Q: What does PET-MAD-S 1.6 (machine-learned potential) give for ZrWTe8 [P422]?
A: The B0 is 29 GPa.

Task: estimate the PET-OMat-S (machine-learned potential) result for Ba2GaSbS6 [Fm-3m].
Answer: B0 56 GPa

Q: What does SevenNet-l3i5 (machine-learned potential) give for Ba2HgFeS4 [P4/mmm]?
A: The B0 is 40 GPa.

Task: estimate the DFT (PBEsol) result for NbMo2 [P-3m1].
Answer: B0 248 GPa

Q: What does MACE-MPA-0 (machine-learned potential) give for Mg2CdZnO4 [Pm]?
A: The B0 is 103 GPa.

Q: What does DFT (PBEsol) give for BaSrHf2O6 [Fm-3m]?
A: The B0 is 176 GPa.

Task: estimate the PET-MAD-S 1.6 (machine-learned potential) result for ordered In0.375Ga0.625Sb [P3m1].
Answer: B0 45 GPa

Q: What does PET-OMat-S+D3(BJ) (machine-learned potential) give for Ca3Ag3As2P [P-62c]?
A: The B0 is 70 GPa.

Q: What does MACE-MPA-0 (machine-learned potential) give for HfV2C2Si [P3m1]?
A: The B0 is 178 GPa.

Task: estimate the DFT (PBE) result for GaAlSb2 [P3m1].
Answer: B0 47 GPa

Q: What does MACE-MPA-0 (machine-learned potential) give for InGa2SbAs2 [P3m1]?
A: The B0 is 51 GPa.

Task: estimate the PET-MAD-S 1.6 (machine-learned potential) result for WP [I41md].
Answer: B0 253 GPa

Q: What does DFT (PBE) give for Zr3Sc [Pm-3m] (on the lattice of CeZr3)?
A: The B0 is 69 GPa.

Q: What does SevenNet-l3i5 (machine-learned potential) give for HgMg2SeTe2 [P3m1]?
A: The B0 is 35 GPa.

Q: What does PET-OMat-S (machine-learned potential) give for Fe4Co3Ni [I4/mmm]?
A: The B0 is 168 GPa.

Task: estimate the DFT (PBEsol) result for ZrTaC2 [P4/mmm].
Answer: B0 289 GPa

Q: What does DFT-LDA give for Au [Fm-3m]?
A: The B0 is 192 GPa.
Measurements on Au (Fm-3m) find a bulk modulus of 167 GPa (fcc, 298 K).

Task: estimate the DFT (PBEsol) result for TiAl3-type Pd3Ta.
Answer: B0 240 GPa

Q: What does MACE-MPA-0 (machine-learned potential) give for Sn2Sb2O7 [P21/c]?
A: The B0 is 33 GPa.

Q: What does EAM (force field) give for fcc Al?
A: The B0 is 75 GPa.
When Al (Fm-3m) is measured, the bulk modulus is 70 GPa (approximate).

Task: estimate the MACE-MPA-0 (machine-learned potential) result for RuNiAl2 [Fm-3m].
Answer: B0 197 GPa

Task: estimate the PET-OMat-S+D3(BJ) (machine-learned potential) result for Ga4AlN5 [Cm].
Answer: B0 180 GPa

Q: What does DFT (PBE) give for AlIn2P2As [I-4m2]?
A: The B0 is 62 GPa.

Q: What does PET-MAD-S 1.6 (machine-learned potential) give for ordered In0.125Al0.875P [R3m]?
A: The B0 is 78 GPa.

Task: estimate the PET-OMAD-S (machine-learned potential) result for Hg2SeTe [P-4m2].
Answer: B0 45 GPa

Task: estimate the PET-MAD-S 1.6 (machine-learned potential) result for ordered Hf0.5Ti0.5N [C2/m].
Answer: B0 230 GPa

Task: estimate the DFT (PBE) result for fcc Ti.
Answer: B0 109 GPa
In experiments on Ti (P63/mmc), the bulk modulus is 108 GPa (polycrystal, annealed, commercial purity).

Task: estimate the DFT-LDA result for Zn5S2Se2Te [I-4m2].
Answer: B0 73 GPa

Q: What does EAM (force field) give for FeCo7 [Fmmm]?
A: The B0 is 170 GPa.

Task: estimate the DFT-LDA result for zinc-blende CdSe.
Answer: B0 58 GPa
Experiment gives CdSe (P63mc) a bulk modulus of 53 GPa.

Task: estimate the PET-OMAD-S (machine-learned potential) result for rock-salt CdTe [Fm-3m].
Answer: B0 49 GPa
In experiments on it, the bulk modulus is 68.7 GPa (6-coordinate, high-pressure phase).

Task: estimate the DFT (PBE) result for NbV3C4 [Pm-3m].
Answer: B0 298 GPa